Calculated properties

an isolated slab with 8 metal-atom layers built from bulk ferroelectric Pca21 Hf0.5Zr0.5O2 in the (011) orientation (polar axis c, Hf and Zr in alternate planes, at -1.5% biaxial strain, with 1 × (OH⁻ added on the positive face and H⁺ added on the negative face) per 36 Å² cell) was studied in PBEsol on r2SCAN+rVV10 geometries (remark: not checked against measurements), where its surface energy per unit area (mean of both faces, relative to the equally strained crystal and free H2O at 0 K) equals 1.07 J/m2, its energy relative to the bulk monoclinic (P21/c) phase without strain and free H2O at 0 K equals 373.2 meV per cation and its E_rel of the parent bulk at equal strain (ref. unstrained bulk m-phase, P21/c) equals 69.8 meV per cation.
Within r2SCAN+rVV10, an unsupported 4-cation-layer HfO2 (001) slab cleaved from the monoclinic P21/c phase (bare) (remark: not checked against measurements) is found to have a surface energy per unit area (mean of both faces) of 2.00 J/m2, a ΔE vs. bulk monoclinic (P21/c) of 823.3 meV per cation and an unsigned vacuum potential jump ΔV_vac between opposite faces of 0.00 eV.
an unsupported 8-cation-layer ZrO2 (011) slab cleaved from the monoclinic P21/c phase (with 1 × (O replaced by 2 F) on each face per 38 Å² cell) was studied in LDA on r2SCAN+rVV10 geometries (remark: not checked against measurements), where its surface energy per unit area (mean of both faces, relative to the crystal and free HF and H2O at 0 K) equals 0.33 J/m2, its relative energy ΔE with the bulk m-phase (P21/c) and isolated HF and H2O at 0 K as reference states equals 97.9 meV per cation, its surface reaction energy for HF on the bare film, per O swapped for 2 F with H2O eliminated (negative if downhill) equals -3.216 eV and its unsigned vacuum potential jump ΔV_vac between opposite faces equals 0.00 eV.